Calculated properties

Task: estimate the rev-vdW-DF2//r²SCAN+rVV10 result for the reaction Al(NH3)* + 3 F* → AlF3(NH3)(g) at the added Al atom (originally bonded to 5 F) on α-AlF3(01-12) carrying one AlF3 adspecies (surface area of 1.92 nm² per cell) (remark: not checked against measurements; a state may be metastable).
Answer: etch product desorption energy 2.25 eV

Task: estimate the scalar-relativistic r²SCAN result for an isolated neutral W–Os atom pair (lowest electronic state found, classical scattering, repulsive part of the potential, W projectile on a stationary Os target, lab-frame energy) (remark: not checked against measurements).
Answer: nuclear stopping cross section per target atom at a projectile energy of 197 eV 494 eV Å², nuclear stopping cross section per target atom at a projectile energy of 590 eV 1030 eV Å², nuclear stopping cross section per target atom at a projectile energy of 1966 eV 2110 eV Å² and nuclear stopping cross section per target atom at a projectile energy of 5899 eV 3770 eV Å²

Task: estimate the r²SCAN + Boltzmann transport with a constant mean free path result for Hf2PbC MAX phase (r2SCAN-optimized geometry) (remark: not checked against measurements).
Answer: transverse ordinary magnetoresistance Δρ/ρ_0 (three-axis mean, B × mean free path = 100 T·nm) 1.5 %, transverse ordinary magnetoresistance Δρ/ρ_0 (three-axis mean, B × mean free path = 1000 T·nm) 39 %, orbital LMR at B × MFP = 100 T nm (mean of three axes) 0.81 % and orbital LMR at B × MFP = 1000 T nm (mean of three axes) 12 %

Q: What does PBEsol ΔSCF on r²SCAN+rVV10 geometries give for a C atom (in C12H34N4Zr; bonded to 3 H and N; C-N 1.46 Å; one of 3 alike) of reacted Zr(NEtMe)4 (turned into C12H34N4Zr (with H2 from the slab, on O)) on low-cristobalite SiO2 (101) facet terminated by single silanols at 4.9/nm² (coverage 0.61 × 10¹⁴ cm⁻²) (remark: its lab check passed, but had no case like this; other products may be lower)?
A: The E_B(C 1s) (adsorbate-free surface E_vac = 0, calibrated to one experimental line) is 291.01 eV.

Task: estimate the ωB97M-V/SMD//B3LYP-D4 with no outer waters result for the aqueous [CoCl(H2O)5]⁺ ion (octahedral structure, 2S + 1 = 4).
Answer: Co partial atomic charge (IAO) 1.39 e, partial charge of the coordinated chlorine atom in the intrinsic atomic orbital basis -0.80 e, average intrinsic atomic orbital (IAO) charge per coordinated water molecule 0.08 e, max q_IAO(H) 0.434 e and Co spin population 2.79

Task: estimate the PBE0-D4//rev-vdW-DF2 result for the sublimation 1/2 Ga2Cl4H2(s) → GaCl2H(g) (molecular crystal, space group C2/c, 2 formula units per primitive cell) (remark: the same calculation in rev-vdW-DF2 missed its lab check on differences between like compounds).
Answer: static energy of sublimation ΔE_sub, phonons and molecular vibrations excluded 101.0 kJ mol⁻¹ and subl. enthalpy (298 K) 95.6 kJ mol⁻¹

Q: What does transition-state theory on optB88-vdW//r²SCAN+rVV10 give for (diisopropylamino)silane adsorbed on a full inhibitor layer of aniline (bound by aniline → C6H6N* + ½ H2; 2.6 per nm²), less one molecule per cell, on bare Mo(110) (1.54 nm² cell, gas at 10 Pa) (remark: not checked against measurements; with estimated vibrations)?
A: The log10(equilibrium coverage) of the molecularly adsorbed species at 250 °C, as a fraction of sites and with reactions neglected is 0.0.

Q: What does ωB97M-V//PBE0-D3(BJ) give for gaseous GaCl?
A: The spin multiplicity of the ground state is 1.

Q: What does transition-state theory on HSE06-D3(BJ)//r²SCAN+rVV10 give for HfI4 adsorbed on hydroxylated m-ZrO2(-111) slab carrying 4.5 bridging OH per nm² (A = 1.33 nm² per cell) (remark: not checked against measurements; includes a rearrangement of the surface)?
A: The activation energy for molecular desorption from the Arrhenius equation at 250 °C is 4.03 eV, the log10(k_des/s⁻¹) for molecular desorption at 150 °C is -30.2, the log10(k_des/s⁻¹) for molecular desorption at 250 °C is -21.0, the log10(k_des/s⁻¹) for molecular desorption at 350 °C is -14.8 and the log10(k_des/s⁻¹) for molecular desorption at 450 °C is -10.3.

Task: estimate the a mean-field microkinetic model on optB88-vdW//rev-vdW-DF2 (worse than guessing on published processes) result for thermal AB-cycle ALD of WSi2 (A = WCl6, B = SiH3Cl) on Si-terminated tetragonal WSi2(112) (doses: 10 Pa for 2 s then 100 Pa for 10 s, with 5 s purges) (remark: this model missed its lab check; some by-products' volatility is assumed; saturation is unsure, as dense layers rebuild the surface; self-limited growth; the amount may depend on the film's assumed reach).
Answer: net areal density of Si atoms added per cycle at 400 °C 5.3 atoms/nm² and net areal density of W atoms added per cycle at 400 °C 2.7 atoms/nm²

Q: What does CCSD(T)//ωB97X-D3(BJ) give for the gas-phase dissociative electron attachment e⁻ + tBuOH → (CH3)2COH⁻ + CH3 (parent molecule: tert-butanol) (remark: not checked against measurements)?
A: The E_th (thermochemical, 0 K) is 3.64 eV.

Task: estimate the r²SCAN result for a free-standing (11-20) nanofilm (thickness 0.65 nm) of hexagonal Mo1 P1 (No. 187) (4 ML, T = 300 K, I ∥ [1-100]) (remark: not checked against measurements).
Answer: ballistic Landauer conductance per unit width at μ − E_F = -0.2 eV 5.36 G₀/nm, ballistic Landauer conductance per unit width at μ − E_F = -0.1 eV 3.28 G₀/nm, ballistic Landauer conductance per unit width at μ − E_F = +0.1 eV 2.94 G₀/nm and ballistic Landauer conductance per unit width at μ − E_F = +0.2 eV 3.60 G₀/nm

Q: What does HSE06 at r²SCAN's lattice give for interstitial C in beta-Si3N4 (P63/m) (charge -1, Cs symmetry, atom: the defect's C, with 1 N and 3 Si as neighbours)?
A: The highest single-atom vibrational wavenumber with all other atoms frozen is 904 cm⁻¹.

Q: What does HSE06 on r²SCAN geometries give for an O atom (bonded to 2 In, 1 Ga and 1 Zn; 3.26 Å from the defect) at interstitial H (charge -1; as a hydroxyl; nearest metals Zn at 2.2 Å, Ga at 2.2 Å, Ga at 2.6 Å, Zn at 2.8 Å and In at 3.1 Å) in amorphous InGaZnO4 (remark: such values missed their lab check; a learned potential made the glass; metals trap two of the electrons, and in HSE06 such forms are almost never as stable as charge +1; includes a lasting rearrangement of the glass)?
A: The C_Q (e²qQ/h) of ¹⁷O is -3.43 MHz.

Task: estimate the r²SCAN result for an extra Ti atom in amorphous TaC (relaxed from the largest voids, mean over sites) (remark: not checked against measurements; a learned potential made the glass; the glass settled further at some sites).
Answer: heat of solution relative to bulk Ti -2.15 eV

Task: estimate the CCSD(T)//ωB97X-D3(BJ) result for the gas-phase reaction WCl5 + Si(NH2)4 → W(NH2)Cl4 + SiCl(NH2)3 (second reactant: a molecular model of an amino group; surface modeled: silicon nitride) (remark: not checked against measurements; strong spin-orbit coupling is left out).
Answer: heat of reaction ΔH at 298 K -68.4 kJ mol⁻¹

Task: estimate the ωB97M-V/SMD//B3LYP-D4 result for the aqueous cleavage of the Ge-Si bond of GeH2-Si on an edge of a ten-atom cage cut from silicon and capped with H, as on a (100) face, with Si elsewhere (a cluster model of SiGe) by HF (3 extra explicit H2O, [etchant] = 1 M, direct route, no adduct) (remark: this method missed its lab check).
Answer: free energy of the pre-reaction complex with respect to the isolated reactants at 25 °C 27.9 kJ mol⁻¹, G(TS) − G(separated reactants) for Ge–F bond making, Ge–Si bond breaking and 4 H transfers at 25 °C 175.9 kJ mol⁻¹ and relative Gibbs energy of the post-reaction complex (25 °C, separated reactants as zero) 36.3 kJ mol⁻¹

Task: estimate the r²SCAN+rVV10 result for the reaction H(g) → H(surface) on initially clean wurtzite ZnO(10-10) surface after adsorption of 4.5 H atoms per nm² (surface area of 1.34 nm² per cell) (remark: not checked against measurements).
Answer: integral reaction energy at this coverage, averaged from zero coverage -2.55 eV

Task: estimate the ωB97X-D3(BJ) result for gaseous CoCl2(OMe2)⁺ (quintet, cation of: dichloro(dimethyl ether)cobalt).
Answer: Hirshfeld charge q(Co) 0.55 e, Hirshfeld partial charge on each chlorine atom 0.01 e, Hirshfeld charge on the dimethyl ether ligand 0.43 e, Hirshfeld spin density on Co 2.92, per-atom Cl Hirshfeld spin population 0.47 and Hirshfeld spin population on the dimethyl ether ligand 0.14

Q: What does RPBE give for a Zr-for-Al substitution in cubic Al1 Ru1 (No. 221) (remark: not checked against measurements)?
A: The defect formation energy relative to the lowest-energy Zr site at the Ru-rich limit where a native defect becomes spontaneous is 0.00 eV, the defect formation energy relative to the lowest-energy Zr site at the Al-rich limit where a native defect becomes spontaneous is 0.00 eV and the defect formation energy relative to the lowest-energy Zr site, with chemical potentials halfway between their extremes is 0.00 eV.

Task: estimate the r²SCAN-D4/SMD//B3LYP-D4 result for the aqueous cleavage of the In-O bond of In(OH)2(H2O)-OZn(OH)(H2O)2 (a cluster model of an oxide of In, Ga, Zn or Sn, such as IGZO or ITO) by F⁻ (3 addl. explicit H2O, 1 M etchant, alt. path (not lowest found), ligand association at the metal first) (remark: this method missed its lab check; rough, as a constrained structure stands in for a saddle; the metal has fewer neighbors than in many solids, so may react far more easily than its film; the metal may hold too few waters; ωB97M-V's barriers on metals are below measured ones; forms with a further bridge, which can be much lower, were left out).
Answer: Gibbs free energy of activation ΔG‡ at 25 °C for the greatest climb from the reactants or any previously reached minimum 42.1 kJ mol⁻¹

Task: estimate the r²SCAN+rVV10 result for atomic N adsorbed on AlN(0001), with NH2 on three in four of the top Al atoms and NH3 on the rest (coverage of 1.00 × 10¹⁴ cm⁻²) (remark: the slab has an unscreened polarization field; at best metastable, as a reacted form is lower in r2SCAN+rVV10).
Answer: surface distortion energy 0.80 eV, interaction energy between the distorted adsorbate and distorted surface -1.74 eV, nonlocal dispersion component of E_ads -0.11 eV, ZPE change on adsorption 0.09 eV and highest harmonic wavenumber of the adsorbate 1019 cm⁻¹

Task: estimate the r²SCAN+rVV10 result for the reaction AlMe2(OiPr) → AlC4H10O* + CH3* (AlMe2(OiPr) = isopropoxodimethylaluminium) at a full inhibitor layer of butanethiol (bound by BuSH → C4H9* + S* + ½ H2; 2.7 per nm²) on clean tungsten (110) surface (A = 1.48 nm² per cell) (remark: not checked against measurements; the inhibitors move aside, over an unknown barrier; the top may be a constrained point on the way into the layer).
Answer: ΔE_TS (vs. separated reactants) -0.11 eV and transition-state destabilization by the inhibitor (positive if raised), inhibited minus uninhibited surface at their respective best sites 2.87 eV

Task: estimate the r²SCAN+rVV10 result for B1-phase Zn0.67Mg0.33O with Ge occupying 2.08% of the cation sites and 2.08% of the cation sites vacant for charge compensation (stress-free, Zn30Mg16GeO48 SQS supercell, one configuration).
Answer: ECN(Zn) 5.9, mean bond length around Zn 2.122 Å, ECN(Mg) 5.9, mean bond length around Mg 2.099 Å, ECN(Ge) 5.9 and mean bond length around Ge 1.919 Å